DFT results

crystal  space group  system  theory  remark  highest zone-center phonon [cm-1]
W₃Ta  Immm, no. 71  +2% biaxial strain in the (001) plane, other dimensions held  PET-OMAD-S (machine-learned potential)  without LO-TO splitting  194
Ni3Sn-type InTi₃  -  -  r2SCAN  without LO-TO splitting  270
Ba2Rh2Zn  R-3m  -  r2SCAN  without LO-TO splitting  208
Cs3O4F  I4/mmm  on the lattice of Rb3O4F  SevenNet-l3i5 (machine-learned potential)  without LO-TO splitting  1156
BaVN3  Cmcm  at 16 GPa  PET-MAD-S 1.6 (machine-learned potential)  without LO-TO splitting  1260
ordered BCl₁.₅I₁.₅  Pm, no. 6  at 3 GPa  HSE06+D3  without LO-TO splitting  944
SnCdLi₂Br₆  R3, no. 146  -  r2SCAN  without LO-TO splitting  228
Al₃PtLa₂  R3̄m, no. 166  at 0.5 GPa  PBEsol  without LO-TO splitting  323
AgIr₂ScB₂  Cmmm, no. 65  -  PET-OMat-S (machine-learned potential)  without LO-TO splitting  643
Zn₂MgO₃  P3̄m1, no. 164  -  PBEsol  without LO-TO splitting  560
B₂PAs  P4̄m2, no. 115  at 16 GPa  PBEsol  without LO-TO splitting  829
RbO3  P21  -  r2SCAN  without LO-TO splitting  1081
AgPdO₂  Pmmm, no. 47  -  BEEF-vdW  without LO-TO splitting  503
PtBaRb₂O₄  I4̄m2, no. 119  on the lattice of K2BaPtO4  MACE-MPA-0 (machine-learned potential)  without LO-TO splitting  624
Sn₂Au₂Ba  I4/mmm, no. 139  +3% shear strain between [110] and [001]  HSE06  without LO-TO splitting  135
Hf₂Mg₂AsP₃  Pm, no. 6  at 1.5 GPa  PBEsol  without LO-TO splitting  334
Ga₄NAs₂Sb  I4̄, no. 82  -  SevenNet-l3i5+D3(BJ) (machine-learned potential)  without LO-TO splitting  270
ordered W₀.₅Mo₀.₅O₃  R3m, no. 160  +2% uniaxial strain along [0001]  PET-MAD-S 1.6 (machine-learned potential)  without LO-TO splitting  1027
LaTeO₃F  P1̄, no. 2  +1% uniaxial strain along [100], other dimensions held  r2SCAN  without LO-TO splitting  790
Mg₂K₂Si₂O₇  P3̄1m, no. 162  at 4.5 GPa  SevenNet-0+D3(BJ) (machine-learned potential)  without LO-TO splitting  934
Cu2Si  Cmcm  -  PET-MAD-S 1.6 (machine-learned potential)  without LO-TO splitting  295
CrB-type YSi  -  -1.5% uniaxial strain along [010]  r2SCAN  without LO-TO splitting  344
Bi2Sb2SSeTe4  Cm  -1% uniaxial strain along [001]  r2SCAN+D3(BJ)  without LO-TO splitting  223
EuScZn4  Pmmm  -  PBEsol  without LO-TO splitting  221
Sr2CuZn  R3m  +3.6% uniaxial strain along [11-20]  AM05  doubtful; without LO-TO splitting  201
ZrAuZn4  P6/mmm  +0.8% biaxial strain in the (11-20) plane  PET-MAD-S 1.6 (machine-learned potential)  without LO-TO splitting  231
lautite (CuAsS)  -  -  PBEsol  without LO-TO splitting  364
VZn₂N₃  Cmc2₁, no. 36  -  r2SCAN  without LO-TO splitting  835
CuMgKS₂  P2/c, no. 13  +3% shear strain between [001] and [010]  PBEsol  without LO-TO splitting  420
Cd₂Ag₂Ba₃As₄  P3̄m1, no. 164  on the lattice of Ba3Au2Cd2As4  MACE-MPA-0 (machine-learned potential)  without LO-TO splitting  160
InCuPdTi  F4̄3m, no. 216  -  PET-OMat-S (machine-learned potential)  without LO-TO splitting  191
Bi₂Cd₂NaK  P4mm, no. 99  -  HSE06  without LO-TO splitting  136